Simulation summary

Q: What does rev-vdW-DF2 give for an ordered monolayer of the carboxylic acid C12H24O3 (R-COOH → RCOO* + ½ H2, R = 11-hydroxyundecyl) on uncoated RuAl(110) substrate (areal density 3.99 nm⁻², 1-molecule supercell) (remark: this kind of calculation missed its lab check; r2SCAN+rVV10's magnetism here may be an artefact)?
A: The z_max(molecules) − z_max(uncoated surface), excluding H atoms is 13.2 Å.

Task: estimate the PBE0-D3(BJ)/SMD//B3LYP-D4 with no outer waters result for the aqueous conversion of [Cd(H3SiO4)(OH)(H2O)4] (distorted octahedral, singlet, ligand bound by 1 O, protonated at O ×3) to [Cd(H3SiO4)(OH)(H2O)2] (tetrahedral, singlet, ligand bound by 1 O, protonated at O ×3) (balanced by liquid water; ligand, in any protonation state: silicate) (remark: not checked against measurements).
Answer: standard free energy change ΔG° at 25 °C -9.0 kJ mol⁻¹

Task: estimate the PBEsol on r2SCAN geometries result for an added B atom in a-TaB2 (starting positions at the largest voids, after relaxation, mean over sites) (remark: the same calculation in r2SCAN missed its lab check; a learned potential made the glass; single hops understate the barrier to diffusion).
Answer: smallest single-jump activation barrier 0.96 eV and solution energy at the transition state of the lowest-barrier hop (bulk B reference) 1.16 eV

Task: estimate the r2SCAN on HSE06 geometries result for the Mg–Sc complex (Mg_Hf–Sc_Hf) in ferroelectric orthorhombic HfO2 (charge 0, spin 1/2, about C1 symmetry, nucleus: Hf with 7 O at 2.05 to 2.21 Å, 2.16 Å from the atom with the most spin) (remark: a lower, rearranged state exists; the electron may be partly the host's own).
Answer: Voronoi spin population of the atom -0.015 electrons

Q: What does rev-vdW-DF2 give for the reaction MoOF4* → MoF4* + O* on Mo(110) precovered with 7.1 CH3 per nm² (1.12 nm² cell) (remark: this method missed its lab check on clean surfaces' barriers; the layer rearranges into a higher form than its reference, and a lower one may exist; any barrier to entering the layer is left out)?
A: The apparent activation barrier, referenced to the gas-phase reactant is -1.48 eV.

Task: estimate the r2SCAN+rVV10 with HSE06 band edges + a hydrogenic model with r2SCAN's band mass result for Cd on the As site (Cd_As) in monoclinic As2Te3 (Wyckoff position 4i, 6-fold coordinated by Te, average bond length 2.87 Å) (remark: spin-orbit coupling matters here, and is left out; this method missed its lab check).
Answer: E(−1/0) - E_VBM 0.00 eV and E_CBM - E(−1/0) 0.76 eV

Q: What does B3LYP-D4/C-PCM give for the third transition structure for aqueous oxidation of the In-Sb bond in In(OH)2(H2O)-SbH2 (InSb cluster) by Br2 (3 further explicit waters, etchant at 1 mol/L, multistep oxidation; at this point: In-Sb breaks)?
A: The In–Sb distance to the leaving group is 3.666 Å and the absolute value of the imaginary frequency is 51 cm-1.

Task: estimate the DFT (r2SCAN) result for Zr at the Al Σ3 (112)[1-10] symmetric tilt GB (fcc) (solute on the Al site 1.5 Å away from the interface plane, boundary area of 0.78 nm² per solute atom) (remark: this method missed its lab check; may depend on the cell's size).
Answer: solute binding energy relative to a substitutional site in bulk Al, negative if bound -0.06 eV

Q: What does PBEsol at r2SCAN's lattice give for the Ge–N complex (Ge_Zr–N_O) in monoclinic ZrO2 in P2_1/c, #14 (charge +4, at a 3-fold site of O, C1 symmetry, local vibrational mode: the highest of 2, mainly a stretch of O-N) (remark: its lab check passed, but had no case like this)?
A: The ω_harm is 1235 cm-1.

Q: What does RPBE//r2SCAN+rVV10 give for the reaction F* + H* → HF(g) (recombinative desorption) at facing atoms of two dimer rows (Si-F and Ge-H) on otherwise H-terminated Si(001)-(2×1) (periodic cell with a 2.36 nm² cross section) (remark: not checked against measurements; a state with two lone dangling bonds may have a lower, spin-polarized form)?
A: The reaction energy to the separated products is 2.67 eV, the ΔE_rxn to the adsorbed products, prior to product desorption is 2.55 eV and the desorption energy of the gaseous byproduct is 0.12 eV.

Task: estimate the HSE06 ΔSCF on r2SCAN geometries result for the Hf–Cu complex (Hf_Si–Cu_i) in quartz (SiO2) in P3_221, #154 (charge +1, atom: O with 1 Si at 1.63 Å, 1 Hf at 1.97 Å and 1 Cu at 2.05 Å, 2.0 Å from the defect) (remark: such values missed their lab check).
Answer: ΔBE(O 1s) vs. defect-free bulk 0.67 eV

Task: estimate the r2SCAN ΔSCF on r2SCAN+rVV10 geometries result for an O atom (in HO2; bonded to O, and to Ga of the surface; accepting an H bond from O) of the adsorbed product of the step OH* + H2O2 → OOH* + H2O on hydroxylated β-Ga2O3(010), with 5.8 terminal OH and 5.8 bridging OH per nm² (coverage 0.73 per nm²) (remark: not checked against measurements; the product may have lower forms; less sure, as electrons probably drifted into a level that the hole pulls down).
Answer: ΔBE(O 1s) vs. O bonded to H and O in H2O2(g) -3.52 eV and ΔE_final O 1s vs. O bonded to H and O in H2O2 vapour -2.74 eV

Task: estimate the DFT (r2SCAN) result for NiAl in Pm-3m (in shear on (112) along [11-1], other stresses relaxed) (remark: past the first instability in r2SCAN).
Answer: strain energy at 35% shear strain 304.7 meV atom⁻¹

Task: estimate the DFT (r2SCAN) result for an isolated 2.93 nm thick (001) slab of TaAs in I4_1md, #109 (20-atomic-layer slab, asymmetrically terminated, topmost layer Ta, 300 K, J ∥ lower-σ in-plane <100> axis) (remark: not checked against measurements; magnetic here, unlike the bulk, perhaps spuriously).
Answer: G_ball/W (ΔEF = -0.2 eV) 9.86 G₀/nm, G_ball/W (ΔEF = -0.1 eV) 8.01 G₀/nm, G_ball/W (ΔEF = +0.1 eV) 4.68 G₀/nm and G_ball/W (ΔEF = +0.2 eV) 4.52 G₀/nm

Q: What does r2SCAN+rVV10 give for a Cl atom (bonded to Hf, and to 3 Co of the surface; one of 2 alike) of intact adsorbed HfCp2Cl2 on pristine cobalt (0001) substrate (adsorbed at a surface density of 1.19 × 10¹⁴ per cm²)?
A: The Cl–Hf bond length is 2.65 Å, the min. Cl-Co bond length (to surface) is 2.40 Å, the longest Cl–Co bond length to the surface is 2.56 Å and the height z (z = 0 at the top heavy atom of the adsorbate-free surface) is 2.1 Å.

Task: estimate the r2SCAN+rVV10 result for antipolar Pbca-ZrO2 with 6.25% of the host cations replaced by barium and 3.12% of the oxygen sites left vacant to compensate (epitaxially strained to the (001) plane of the polar phase at -2% biaxial strain, in its own lowest-energy orientation, single Zr30Ba2O62 SQS) (remark: not checked against measurements).
Answer: ΔE relative to the polar Pca2_1 film -49.8 meV per formula unit

Task: estimate the DFT (r2SCAN) result for an O atom (bonded to 3 In; 3.21 Å from the defect) at an O vacancy (charge 0; the missing O was bonded to 3 In and 1 Zn; nearest metals In at 2.0 Å, In at 2.2 Å, In at 2.5 Å, Zn at 3.3 Å and In at 3.5 Å) in amorphous In-Zn oxide (In:Zn = 5:1) (remark: such values missed their lab check; a learned potential made the glass; it may ionize in a larger cell).
Answer: electric quadrupole coupling constant C_Q of the O-17 nucleus 5.39 MHz and electric field gradient asymmetry parameter 0.25

Q: What does DFT (r2SCAN) give for N diffusion along the Σ13 (320)[001] symmetric tilt grain boundary in fcc Cu (remark: this method missed its lab check)?
A: The barrier to interstitial diffusion of N along [001] is 0.68 eV and the barrier to interstitial diffusion of N along [2-30] is 1.32 eV.

Task: estimate the DFT (LDA) result for the polar Pca2₁ phase of HfO2 with 6.25 cat.% Y and 6.25 cat.% Nb ((001) film, equibiaxial strain -2%, one SQS realization (Hf28Y2Nb2O64), lowest unconstrained path found for polarization switching in 32 f.u.) (remark: not checked against measurements; the path passes a structure below both polar states).
Answer: polarization switching barrier 32.2 meV per formula unit

Q: What does RPBE on r2SCAN geometries give for Ta diffusion by exchange with a vacancy in AlSc in Pm-3m, #221 (substitutional on the Sc site, paired with a Sc vacancy, chemical potentials limited by the elemental phases or spontaneous vacancy formation, competing compounds neglected) (remark: the same calculation in r2SCAN missed its lab check; diffusion in real samples may be far faster)?
A: The Ea for diffusion, equilibrium cv, Sc-rich is 2.48 eV and the Ea for diffusion, equilibrium cv, Al-rich is 1.61 eV.

Q: What does HISS + one-dimensional multiphonon theory with HSE06 coupling give for Ru on the Zn site (Ru_Zn) in ZnO (total magnetic moment 4 μB for q = +2 and 5 μB for q = +1, metastable configuration at q = +2) (remark: a lower electronic state was found; one vibration describes it poorly; other routes probably dominate; near or past the s-wave limit, so it only shows fast capture; such values missed their lab check badly, and real capture can be far faster)?
A: The direct non-radiative multiphonon capture cross-section for electrons at 300 K, defect initially in charge state +2 is 1.7e-13 cm².

Q: What does DFT (r2SCAN) give for AlAs (F-43m) with Mg on 6.25% of the Al sites (1.4×10²¹ cm⁻³) (periodic array of neutral dopants, at the undoped r2SCAN lattice, no spin-orbit coupling) (remark: not checked against measurements)?
A: The VBM position above EF in the charged, jellium-compensated undoped cell with the same hole count is 0.227 eV.

Q: What does DFT-PBEsol give for F transport along the Σ9 (114)[1-10] symmetric tilt GB in bcc W (remark: the same calculation in r2SCAN missed its lab check)?
A: The E(substitutional F) − E(most stable F state there) is 1.04 eV and the energy of interstitial F above the most favourable F configuration there is 0.00 eV.

Q: What does harmonic transition-state theory on r2SCAN+rVV10//rev-vdW-DF2 give for Al(C2H5)F2* → AlF2* + C2H5* on D0₂₃ ZrAl3(110) (Al-terminated) (remark: the same calculation in rev-vdW-DF2 missed its lab check on barriers)?
A: The log10 of the forward rate constant in s⁻¹ at 200 °C is 7.6, the log10 of the forward rate constant in s⁻¹ at 300 °C is 8.5, the log10 of the forward rate constant in s⁻¹ at 400 °C is 9.2, the log10 of the reverse rate constant in s⁻¹ at 300 °C, per site at unit coverages is 12.4 and the log₁₀ of the surface reaction probability per collision from the gas phase at 300 °C is 0.0.

Task: estimate the transition-state theory on HSE06-D3(BJ)//r2SCAN+rVV10 with a ωB97M-V cluster correction result for the etch step (*Si)SiF3 + Cl(g) → *Si• + SiClF3(g) (Cl• breaking the last Si-Si back bond; once the site has reacted with 2 F2) on F-terminated Si(110) with one F per top-layer Si atom (lateral cell area of 1.25 nm²) (remark: r2SCAN+rVV10 missed its lab check on barriers; a barrierless path may exist; semilocal DFT tends to lower or remove radicals' barriers).
Answer: log10 of the surface reaction rate constant in s⁻¹ at 25 °C, from the adsorbed state 4.0

Q: What does DFT (r2SCAN) give for Bi-doped ZnO (P63mc, 2.78% of Zn sites substituted, 1.2×10²¹ cm⁻³) (neutral dopants arranged periodically, fixed undoped r2SCAN cell, without spin-orbit interaction) (remark: not checked against measurements)?
A: The Fermi energy referenced to the CBM (RBA, dopant-free host, same electron density) is 1.216 eV and the DOS at the Fermi level in the rigid-band approximation (undoped host, same electron density) is 2e+21 per eV per cm³.

Q: What does DFT (r2SCAN) give for an In atom (with a share of the trapped electrons; neighbours O at 2.08, 2.15, 2.24, 2.41 and 2.48 Å; nearest metal Ga at 2.58 Å; 1.77 Å from the defect) at an O vacancy with one H 4.2 Å away (charge -1; as H on metal; the missing O was bonded to 1 In and 3 Zn; the metals nearest to the vacant site are Ga at 1.5 Å, In at 1.8 Å, Zn at 2.5 Å, Zn at 2.6 Å and Zn at 3.3 Å) in amorphous multicomponent oxide with In, Ga and Zn cations in a mole ratio of 1:1:4 (remark: such values missed their lab check, which had only other elements; a learned potential made the glass; metals trap two of the electrons, and in HSE06 such forms are almost never as stable as charge +1)?
A: The ¹¹⁵In quadrupole coupling C_Q (eQV_zz/h) is 335 MHz and the electric field gradient asymmetry parameter is 0.84.

Q: What does r2SCAN with HSE06 band edges give for Ir on the Mg site (Ir_Mg) in Zn3MgSe4 in P-43m, #215 (ordered phase of the alloy, optimal growth conditions for incorporation, chemical potentials of 0 eV (Ir) and -2.32 eV (Mg) relative to their elemental references) (remark: an unsure finite-size correction; not checked against measurements)?
A: The defect formation energy of the +3 charge state for EF at the valence band edge is 0.87 eV.

Q: What does r2SCAN ΔSCF give for the Y–Y complex (Y_Sn–Y_Sn) in alpha-SnO in P4/nmm, #129 (charge +2, atom: Y with 5 O at 2.19 to 2.29 Å, part of the defect) (remark: such values missed their lab check, which had only other elements; less sure, as charge may have moved towards the hole)?
A: The Y 3d core-level binding energy shift relative to substitutional Y on the Sn site in charge state +1 is -0.01 eV and the final-state relaxation contribution to the Y 3d BE shift (reference: Y on the Sn sublattice at charge +1) is 0.23 eV.

Q: What does PBE0-D3(BJ)/SMD//B3LYP-D4 with no outer waters give for the aqueous conversion of [Ce(H3SiO4)2(OH)(H2O)4] (distorted capped trigonal prismatic, doublet, ligand bound by 2 O, protonated at O ×6) to [Ce(H2SiO4)(H3SiO4)(H2O)5] (dodecahedral, doublet, ligand bound by 3 O, protonated at O ×5) (balanced by liquid water; ligand, in any protonation state: silicate) (remark: not checked against measurements)?
A: The standard free energy change ΔG° at 25 °C is 17.2 kJ mol⁻¹.

Q: What does DFT (r2SCAN) give for the F–Si complex (F_O–Si_Y) in cubic Y2O3 in Ia-3, #206 (charge +2, C1 symmetry, local vibrational mode: the highest of 4, mainly a stretch of O-Si) (remark: its lab check passed, but had no case like this)?
A: The harmonic vibrational frequency shift on substituting ³⁰Si for the defect's ²⁸Si is -10.8 cm-1 and the harmonic wavenumber shift Δν for ¹⁸O-for-¹⁶O substitution at one oxygen atom 1.68 Å from the defect's silicon is -22.9 cm-1.

Task: estimate the r2SCAN+rVV10 result for 4H-SiC(000-1), with one H on each top C atom, after adsorbing 2.0 HF per nm² (0.98 nm² cell) (remark: a rebuilt layer, which a real surface needn't reach; from a provisional projection; on the hexagonally stacked one of this polytype's two terraces).
Answer: mean F-Si ICOHP for added fluorine bonded to 1 Si -8.32 eV and ICOBI_avg (F–Si) for added F with 1 F–Si bonds 0.63